Calculated properties

When Cd2Hg4Se3S3 [P1, #1] is calculated with HISS+SOC, the computed band gap is 1.0 eV.

We ran DFT-HSE06 on Sr3Be3SbAs2H3 [R3, #146] and found that its hole mass (harmonic mean over directions) is 0.721 m_e and its energy of mixing from SrBeAsH and SrBeSbH in the P3m1 structure is 8.506 meV/atom.

When FePdPt2 [P4/mmm, #123] (+0.75% [110] uniaxial strain) is calculated with LAK, the net magnetic moment is 1.2 μB/atom.

When BaCu2BP [I4mm] is calculated with DFT-r2SCAN, the phonon-limited resistivity at 300 K is 60 μΩ cm.

We ran AM05 on CdZn3TeSe3 [Pm, #6] and found that its volume is 25 Å³/atom.

We ran DFT-r2SCAN on Hg2Pb2AsP2Sb [C2] and found that its lowest optical phonon at the zone centre (negative if imaginary) is 25.02 cm⁻¹.

When LaSiGe [P6/mmm, #191] is calculated with DFT-r2SCAN, the density is 5.764 g/cm³, the mean distance to the nearest neighbour is 2.730 Å, the lattice constant a is 4.280 Å, the lattice constant c is 8.704 Å and the mean distance from the Si site to its 3 nearest neighbours is 2.471 Å.

When LaYSbC2 [I4mm, #107] is calculated with MACE-MPA-0 (machine-learned potential), the lowest optical phonon at the zone centre (negative if imaginary) is -349.8 cm⁻¹.